- Ca<sub>2</sub>InAl (P4/mmm): r2SCAN interband ε<sub>2</sub> at 3 eV 8.2, interband ε<sub>2</sub> at 5 eV 5.0
- YCo2Al (Pmma): r2SCAN interband ε<sub>2</sub> at 3 eV 15, interband ε<sub>2</sub> at 5 eV 6.6
- Y<sub>2</sub>CuGe (Amm2): r2SCAN interband ε<sub>2</sub> at 3 eV 8.1, interband ε<sub>2</sub> at 5 eV 9.8
- Ca<sub>2</sub>Cu<sub>3</sub>Ge (P6<sub>3</sub>/mmc): r2SCAN interband ε<sub>2</sub> at 3 eV 11, interband ε<sub>2</sub> at 5 eV 5.1